compound, space group, system, functional, remark, isotropic hyperfine coupling constant a_iso for ruthenium-101 [MHz], b(¹⁰¹Ru) [A∥ = a + 2b] [MHz]
wurtzite ZnO, #186, "Ru incorporated on the Zn sublattice (Ru_Zn), charge +1, spin 5/2, about C3v symmetry, nucleus: Ru with 4 O at 2.04 to 2.05 Å, part of the defect and with the most spin", r2SCAN on HSE06 geometries, "transition-metal guests' couplings missed their lab check; the orbital term is left out, and may be large", 81.0, -0.05
monoclinic HfO₂, -, "interstitial Ru (Ruᵢ), charge -1, spin 1/2, about C1 symmetry, nucleus: Ru with 4 O at 2.04 to 2.28 Å and 5 Hf at 2.59 to 2.76 Å, part of the defect and with the most spin", DD-PBE0 on HSE06 geometries, "transition-metal guests' couplings missed their lab check; this charge is never the stable one; the orbital term is left out, and may be large", -120, -23.7